## corundum (alumina), defect pair of a substitutional Ca impurity at the Al site and a substitutional Y impurity at the Al site, charge 0, spin 1/2, about C1 symmetry, nucleus: Al with 6 O at 1.85 to 1.98 Å, 1.87 Å from the atom with the most spin
r²SCAN on HSE06 geometries results
quadrupole coupling eQVzz/h of ²⁷Al: -2.16 MHz
net spin on the atom (in its Voronoi cell): -0.006 electrons

## wurtzite aluminum nitride, defect pair of a substitutional Ti impurity at the Al site and interstitial H, charge +1, spin 1/2, about Cs symmetry, nucleus: Al with 4 N at 1.87 to 1.89 Å, 3.16 Å from the atom with the most spin, mean of 2 alike
PBEsol on HSE06 geometries results
remark: this charge is never the stable one
quadrupole coupling eQVzz/h of ²⁷Al: -2.23 MHz
net spin on the atom (in its Voronoi cell): 0.005 electrons

## monoclinic zirconia [P2_1/c], defect pair of a substitutional Al impurity at the Zr site and an O vacancy, charge 0, spin 1/2, on the O site with 3 Zr at a mean 2.09 Å, about C1 symmetry, nucleus: Al with 5 O at 1.84 to 2.02 Å, part of the defect, 4.39 Å from the atom with the most spin
r²SCAN on HSE06 geometries results
quadrupole coupling eQVzz/h of ²⁷Al: 8.51 MHz
net spin on the atom (in its Voronoi cell): 0.045 electrons

## 4H-SiC [P63mc], Al on Si's site next to C on Si's site, 4H polytype, charge 0, spin 1/2, on the quasi-cubic site of Si and the quasi-cubic site of Si, about C1 symmetry, nucleus: Al with 4 C at 1.95 to 2.16 Å, part of the defect, 2.16 Å from the atom with the most spin
r²SCAN on HSE06 geometries results
quadrupole coupling eQVzz/h of ²⁷Al: 12.1 MHz
net spin on the atom (in its Voronoi cell): 0.036 electrons